Computed values

[hybrid DFT (HSE06)] RbTl2MoCl8 [P2/m]: highest Mo on-site moment magnitude within atom-centered spheres = 1.76 μB, highest Tl on-site moment magnitude within atom-centered spheres = 0.19 μB
[hybrid DFT (HSE06)] Mn3Cr2Ti(PO4)6 [P1]: highest Mn on-site moment magnitude within atom-centered spheres = 4.11 μB, highest Cr on-site moment magnitude within atom-centered spheres = 2.52 μB
[hybrid DFT (HSE06)] MgInVO4 [P4_1]: highest V on-site moment magnitude within atom-centered spheres = 1.56 μB
[hybrid DFT (HSE06)] CsLiCoBr4 [P2_1/m]: highest Co on-site moment magnitude within atom-centered spheres = 2.60 μB
[hybrid DFT (HSE06)] Ca2MgFe(CO3)4 [P-1]: highest Fe on-site moment magnitude within atom-centered spheres = 3.51 μB
[hybrid DFT (HSE06)] K5Ti2F12 [P1]: highest Ti on-site moment magnitude within atom-centered spheres = 0.71 μB
[hybrid DFT (HSE06)] Ca3FeAlHf2SiO12 [I-42d]: highest Fe on-site moment magnitude within atom-centered spheres = 3.82 μB, highest O on-site moment magnitude within atom-centered spheres = 0.15 μB
[hybrid DFT (HSE06)] Rb2SrMnI6 [R-3]: highest Mn on-site moment magnitude within atom-centered spheres = 4.63 μB
[hybrid DFT (HSE06)] BaSrHfNbO6 [F-43m]: highest Nb on-site moment magnitude within atom-centered spheres = 0.41 μB
[hybrid DFT (HSE06)] TaMoS4 [Pm]: highest Mo on-site moment magnitude within atom-centered spheres = 0.38 μB
[hybrid DFT (HSE06)] TlAgFeCl5 [C2/c]: highest Fe on-site moment magnitude within atom-centered spheres = 3.92 μB, highest Cl on-site moment magnitude within atom-centered spheres = 0.14 μB
[hybrid DFT (HSE06)] Ni3Ti3Te2O16 [Cm]: highest Ni on-site moment magnitude within atom-centered spheres = 1.69 μB, highest O on-site moment magnitude within atom-centered spheres = 0.20 μB
[hybrid DFT (HSE06)] Rb3NaRu2O8 [P-3m1]: highest Ru on-site moment magnitude within atom-centered spheres = 0.81 μB, highest O on-site moment magnitude within atom-centered spheres = 0.18 μB
[hybrid DFT (HSE06)] Sr3NbV2O9 [P2]: highest V on-site moment magnitude within atom-centered spheres = 1.37 μB
[hybrid DFT (HSE06)] PaFeH5 [Immm]: highest Fe on-site moment magnitude within atom-centered spheres = 0.86 μB, highest Pa on-site moment magnitude within atom-centered spheres = 0.72 μB
[hybrid DFT (HSE06)] In2GaVO6 [R3]: highest V on-site moment magnitude within atom-centered spheres = 1.54 μB